Calculated properties

| formula | method | smallest bond length between C of the adsorbate and Ru of the surface [Å] | smallest bond length between N of the adsorbate and Ru of the surface [Å] | smallest bond length between Si of the adsorbate and Ru of the surface [Å] | carbon–carbon bond length in the adsorbate [Å] | maximum C-N bond length within the adsorbate [Å] | intramolecular N–Si bond length of the adsorbed species [Å] |
|---|---|---|---|---|---|---|---|
| c-C(CH3)N(CH3)SiN(CH3)/Ru(10-11) | rev-vdW-DF2 | 2.16 | 2.13 | 2.44 | 1.51 | 1.48 | 1.90 |